| formula | functional | remark | calculated band gap Eg of the bottom layer [eV] | calculated band gap Eg of the top layer [eV] |
|---|---|---|---|---|
| SiH on BiITe | HSE06 with r²SCAN's spin-orbit shift | - | 1.17 | 2.91 |
| MoTeS/Mo0.25W0.75S2 van der Waals heterostructure | HSE06 with r²SCAN's spin-orbit shift | - | 2.05 | 1.49 |
| HfS2/TeO2 van der Waals heterostructure | HSE06 with r²SCAN's spin-orbit shift | - | 3.67 | 2.01 |
| HfS2 on ZrSe2 | HSE06 with r²SCAN's spin-orbit shift | - | 1.08 | 2.01 |
| PtS2 on SnS | HSE06 with r²SCAN's spin-orbit shift | - | 2.13 | 2.62 |
| WSSe/ZrSSe van der Waals heterostructure | HSE06 with r²SCAN's spin-orbit shift | - | 1.38 | 1.90 |
| MoSe2/Mo0.25W0.75Te2 van der Waals heterostructure | HSE06 with r²SCAN's spin-orbit shift | - | 1.22 | 1.79 |
| phosphorene/WSi2N4 van der Waals heterostructure | HSE06 with r²SCAN's spin-orbit shift | - | 2.73 | 1.55 |
| MoSTe/PtTeSe van der Waals heterostructure | HSE06 with r²SCAN's spin-orbit shift | unreliable, as it has next to no gap | 1.13 | 1.49 |
| WSSe/MoS2 van der Waals heterostructure | HSE06 with r²SCAN's spin-orbit shift | - | 2.07 | 1.90 |
| MoS2/HfSe2 van der Waals heterostructure | HSE06 with r²SCAN's spin-orbit shift | - | 1.13 | 2.07 |
| PdS2/MoSe2 van der Waals heterostructure | HSE06 with r²SCAN's spin-orbit shift | - | 1.79 | 2.21 |
| ZrSeS/GaS van der Waals heterostructure | HSE06 with r²SCAN's spin-orbit shift | - | 3.30 | 1.38 |
| HfSe2/WTe2 van der Waals heterostructure | HSE06 with r²SCAN's spin-orbit shift | unreliable, as it has next to no gap | 1.14 | 1.13 |
| PtSeS on WSSe | HSE06 with r²SCAN's spin-orbit shift | - | 1.90 | 2.11 |
| MoO3 on SiH | HSE06 with r²SCAN's spin-orbit shift | unreliable, as it has next to no gap | 2.91 | 3.04 |